DFT results

1. HfCuSi2 (P4/nmm), +2.4% biaxial strain in the (001) plane: HSE calculated band gap Eg 0.0 eV
2. hexagonal BaAgSb (P-6m2, no. 187): GGA-PBEsol DOS within ~0.2 eV of EF 0.219 states/eV per atom, avg. Fermi velocity vF 2.082 10⁵ m/s, VRH shear modulus G 26.97 GPa, Hill-averaged Young's modulus 67.69 GPa, C11 104.4 GPa, C12 41.65 GPa
3. CaBiS2Br (C2/m): MACE-MPA-0 (machine-learned potential) VRH shear modulus G 16.13 GPa, Hill-averaged Young's modulus 40.85 GPa, Voigt-Reuss-Hill Poisson ratio ν_VRH 0.266, polycrystalline longitudinal sound velocity 3.308 km/s, transverse sound velocity vt of the polycrystalline aggregate 1.867 km/s, elastic-constant Debye temperature TD 203.1 K
4. In3GaAlP5 (Cm): DFT-LDA calculated Eg (direct) 1.076 eV
5. hexagonal V2GaC (P6_3/mmc, no. 194), (0001) in-plane biaxial strain of +3%, no out-of-plane cell relaxation: HSE lowest zone-center optical phonon frequency (negative if imaginary) 93.69 1/cm
6. monoclinic Ca2Al3GaTe8 (Pm, no. 6): r²SCAN calculated band gap Eg 1.4 eV
7. tetragonal TaCu2Al (P4mm, no. 99): MACE-MPA-0 (machine-learned potential) enthalpy of formation -0.1 eV per atom
8. monoclinic Ba3In2As3P (C2, no. 5): GGA-PBEsol volume 31 Å³ per atom
9. Mg2SSe (R-3m), -0.5% biaxial strain in the (0001) plane: r²SCAN (remark: without LO-TO splitting) maximum zone-center phonon frequency (no LO-TO splitting) 354 1/cm
10. monoclinic AlNbO4, biaxially strained by -1% in the (001) plane: r²SCAN strain energy per atom 2.997 meV atom⁻¹, average in-plane stress (σxx + σyy)/2 (tensile > 0) -4.145 GPa
11. trigonal InAlPAs (P3m1, no. 156), at p = 1 GPa: HSE calculated band gap Eg 2.1 eV
12. tetragonal KNaCdS2 (I-4m2, no. 119): r²SCAN+D3(BJ) static dielectric constant κ 15
13. trigonal Sc2CH2 (P-3m1, no. 164), biaxially strained by -0.5% in the (0001) plane: PET-OMat-S (machine-learned potential) strain energy per atom 0.441 meV atom⁻¹, average in-plane stress (σxx + σyy)/2 (tensile > 0) -1.319 GPa
14. cubic Ba2IrPdO6 (Fm-3m, no. 225): GGA-PBEsol (remark: not the ground state) DOS within ~0.2 eV of EF 0.506 states/eV per atom, spin polarization P close to the Fermi level -32.35 %, largest on-site spin moment 1.192 μB
15. tetragonal Ta4Nb2Mo3W3 (I4/mmm, no. 139): HSEsol calculated band gap Eg 0.0 eV
16. rhombohedral Si3Te4 (R-3m, no. 166): vdW-DF3-opt1 volume 25 Å³ per atom
17. tetragonal SiS2 (I-42d, no. 122), biaxially strained by -0.8% in the (110) plane: PET-OMAD-S+D3(BJ) (machine-learned potential) lattice thermal conductivity at 300 K, averaged over x, y and z 9.217 W/(m·K), κ_lat ⊥ c at 300 K 8.070 W/(m·K), κph ∥ c at 300 K 11.51 W/(m·K), directionally averaged lattice thermal conductivity at 300 K without isotope scattering 9.365 W/(m·K)
18. Sr3P2 (C2/m): GGA-PBEsol static dielectric constant κ 16
19. Sn4GeSe5 (R-3m): optB88-vdW lowest zone-center optical phonon frequency (negative if imaginary) -71.53 1/cm
20. triclinic HgGaBr4 (P-1, no. 2): rVV10 harmonic mean of the directional hole effective masses 1.078 m_0, VRH shear modulus G 6.78 GPa, Hill-averaged Young's modulus 17.64 GPa, Voigt-Reuss-Hill Poisson ratio ν_VRH 0.301
21. cubic MgZrAuZn (F-43m, no. 216): WC lowest zone-center optical phonon frequency (negative if imaginary) 111.7 1/cm
22. MgAl2Te4 (R-3m): PET-OMat-S+D3(BJ) (machine-learned potential) C44 6.56 GPa, Voigt-Reuss-Hill Poisson ratio ν_VRH 0.304
23. tetragonal Ga2SbAs (I-42d, no. 122): GGA-PBEsol volume 25 Å³ per atom
24. tetragonal Rh3Sn (I4/mmm, no. 139), biaxially strained by -1% in the (100) plane: r²SCAN lattice parameter c 7.517 Å, mass density 11.85 g/cm³, average nearest-neighbor distance 2.724 Å, minimum first-shell coordination distance d_min of Sn 2.723 Å, longest Sn bond length in the first coordination shell 2.823 Å, lattice strain Δd/d0 of the (100) planes 1.133 %
25. tetragonal Y4Ir2AgAuC2 (I4/mmm, no. 139): PBEsol+SOC volume 19 Å³ per atom
26. BaTiAs2 (P63/mmc), +3.6% biaxial strain in the (0001) plane: HSE (remark: doubtful) DOS within ~0.2 eV of EF 0.166 states/eV per atom
27. cubic BaAl (Pm-3m, no. 221): HSE03 calculated band gap Eg 0.0 eV
28. orthorhombic AgAuCuNbTe4 (P222, no. 16): r²SCAN lowest zone-center optical phonon frequency (negative if imaginary) 40.03 1/cm
29. tetragonal LaYAgCu (P4mm, no. 99): GGA-PBEsol (remark: without LO-TO splitting) maximum zone-center phonon frequency (no LO-TO splitting) 144 1/cm
30. trigonal In3P2As (P-3m1, no. 164), uniaxial strain ε = -0.5% along [0001]: r²SCAN ρab (phonon-limited, 300 K) 43.65 μΩ·cm, c-axis electron-phonon resistivity at 300 K 43.92 μΩ·cm, λe-ph 1.073, electron mean free path λ (300 K) 2.890 nm
31. monoclinic VAu5 (P2/m, no. 10), biaxially strained by +0.75% in the (001) plane: HSEsol net spin moment 0.0 μB per atom
32. monoclinic Fe2CoNi3 (P2/m, no. 10): r²SCAN DOS within ~0.2 eV of EF 0.555 states/eV per atom, spin polarization P close to the Fermi level -51.80 %, largest on-site spin moment 3.020 μB